First-principles data

With DFT-PBEsol, we obtain for the zinc mercury selenide ZnHg2Se3 [Cm, #8] a volume per atom of 27 Å³ per atom. With DFT-r2SCAN, we obtain for InGa2AlP2N2 [P2, #3] a volume per atom of 16 Å³ per atom. Calculations on the osmium bismuth selenide OsBiSe [P2_1/c, #14] with DFT-r2SCAN yield a volume per atom of 21 Å³ per atom. With PET-OMat-S (machine-learned potential), we obtain for Ga2AlAsTe3 [Cm, #8] a volume per atom of 30 Å³ per atom. Calculations on Y2Co2IrRh intermetallic [C2/m, #12] with DFT-r2SCAN (remark: not the ground state; doubtful) yield a volume per atom of 17 Å³ per atom. Calculations on MnRh3Ga2 intermetallic [P-3m1, #164] with SevenNet-0 (machine-learned potential) yield a volume per atom of 14 Å³ per atom. Calculations on CaNb2Pt2 intermetallic [Fmmm, #69] with PET-OMAD-S (machine-learned potential) (remark: doubtful: it relaxed to a cell whose proportions differ from the given one's by over 8%) yield a volume per atom of 20 Å³ per atom. With MACE-MPA-0 (machine-learned potential), we obtain for Sc2Cu3 [I4/mmm] a volume per atom of 16 Å³ per atom. With DFT-HSE06, we obtain for IrCu6 intermetallic [P-1, #2] a volume per atom of 12 Å³ per atom. Calculations on YLu3W4N12 [C2] with DFT-PBEsol yield a volume per atom of 15 Å³ per atom. Calculations on Pt3Cu intermetallic [P4/mmm, #123] with DFT-PBEsol yield a volume per atom of 14 Å³ per atom. Calculations on Ir3Cu2 intermetallic [R-3m, #166] with MACE-MPA-0 (machine-learned potential) yield a volume per atom of 14 Å³ per atom.